DFT results

| formula | system | functional | remark | result |
|---|---|---|---|---|
| HCOOH* to HCO* + OH* conversion on an acac-precovered Mo(321) surface (1.8 acac per nm²) | 1.67 nm² cell, acac: acetylacetonate | r²SCAN+rVV10//rev-vdW-DF2 | the same calculation in rev-vdW-DF2 missed its lab check on clean surfaces' barriers; the layer has a lower arrangement that the search missed; any barrier to entering the layer is left out | Ea,app (from the gas-phase reactant) -1.76 eV |
| the reaction (CH3)3CNH2* → CH3C(CH2)(CH3)NH2* + H* on Ru(0001) precovered with 1.3 PhEt per nm² | 1.59 nm² cell, PhEt: ethylbenzene | RPBE//rev-vdW-DF2 | any barrier to entering the layer is left out | Ea,app (from the gas-phase reactant) 1.10 eV |
| reaction Si2H6* → 2 SiH3* on Ir(111) precovered with 2.5 Me-amd per nm² | 1.61 nm² cell, Me-amd: N,N'-dimethylacetamidinate | rev-vdW-DF2 | this method missed its lab check on clean surfaces' barriers; the path may rise further; any barrier to entering the layer is left out; only an estimate, as no saddle converged | Ea,app (from the gas-phase reactant) 0.12 eV |
| the reaction Rh(CH2CHCH2)(CO)2* → Rh(CH2CHCH2)(CO)* + CO* on Rh(111) precovered with 7.9 O per nm² | 1.01 nm² cell | RPBE//rev-vdW-DF2 | the saddle has no imaginary mode on a rigid slab; the layer rearranges into a higher form than its reference, and a lower one may exist; the search may have missed a lower arrangement of the layer | Ea,app (from the gas-phase reactant) 0.39 eV; ΔΔE_TS (covered − clean, each vs. gas phase) 1.80 eV |